Calculated properties

## SnCuRuTi (space group I4̄m2)
PET-OMAD-S (machine-learned potential) results
ΔEf: -0.3 eV/atom

## PtAu₇ (space group Fm3̄m)
r2SCAN meta-GGA results
volumetric mass density: 19.00 g/cm³
avg. NN distance rNN: 2.897 Å
length of lattice vector a: 8.195 Å
average Au-site bond length (12 nearest neighbors): 2.897 Å